DFT results

Task: estimate the r2SCAN meta-GGA result for Rb2AlNp3O12 (R-3m, no. 166).
Answer: net magnetization 0.00 μ_B/atom

Q: What does r²SCAN+U give for BiCr(SeO3)3 (P212121)?
A: The net magnetization is 0.00 μ_B/atom.

Q: What does r2SCAN meta-GGA give for V6Ga2P (P-62m, no. 189)?
A: The net magnetization is 0.00 μ_B/atom.

Task: estimate the r2SCAN meta-GGA result for Ti4NiAu (P4/mmm, no. 123).
Answer: net magnetization 0.00 μ_B/atom